Simulation summary

We ran transition-state theory on r²SCAN+rVV10 on the reaction [C4H7O2]* + MoCl5 → Cl* + [C4H7O2]MoCl4 at a full inhibitor layer of butanoic acid (bound by nPrCOOH + NH2* → C4H7O2* + NH3; 4.3 per nm²), less one molecule per cell, on amorphous Si3N4 with 4.3 NH2 and 4.3 NH per nm² (1.16 nm² cell, gas at 10 Pa) (remark: not checked against measurements; an unconfirmed saddle; its edge-sharing tetrahedra may be unusually reactive; one patch of a glass that a learned potential made; the separated products may be too high; the slab has a lower form; with estimated vibrations) and found that its base-10 logarithm of the per-site net rate in s⁻¹ at 250 °C, assuming no competing reactions is -13.7, its base-10 logarithm of the per-site net rate in s⁻¹ at 400 °C, assuming no competing reactions is -11.1 and its base-10 logarithm of the per-site net rate in s⁻¹ at 550 °C, assuming no competing reactions is -9.4.
We ran r²SCAN+rVV10 on one Xe atom in sp²-bonded amorphous phase of BN (lowest-energy interstitial site of one cell, centre 3.09 Å from the nearest pristine host atom, shortest contact with the host Xe···B 3.20 Å, static configuration) (remark: the glass is a bond-switching model) and found that its highest harmonic frequency of the guest (host atoms fixed) is 100 cm-1, its 2nd highest harmonic eigenfrequency of the guest with the glass immobilised is 50 cm-1 and its ω_harm of the guest (3rd highest mode, fixed host) is 40 cm-1.
When F at an interstitial site adjacent to a Si vacancy in 4H-SiC (No. 186) (4H polytype, charge -1, spin 1, on the hexagonal site of Si, about Cs symmetry, nucleus: C with 4 Si at 1.87 to 1.90 Å, 2.93 Å from the atom with the most spin) is calculated with r²SCAN on HSE06 geometries (remark: in a test radical the isotropic part was over 25% off the all-electron value), the carbon-13 contact hyperfine coupling is 7.48 MHz and the ¹³C anisotropic hyperfine parameter b (A∥ = a + 2b) is 1.29 MHz.
We ran r²SCAN on HSE06 geometries on a substitutional Y impurity at the Al site in α-Al2O3 (No. 167) (charge +1, spin 1/2, about C1 symmetry, nucleus: O with 3 Al at 1.88 to 1.99 Å, with the most spin) (remark: in a test radical the isotropic part was over 25% off the all-electron value) and found that its isotropic ¹⁷O hyperfine constant A_iso is -72.2 MHz and its ¹⁷O dipolar hyperfine coupling T (A∥ = a_iso + 2T) is -89.1 MHz.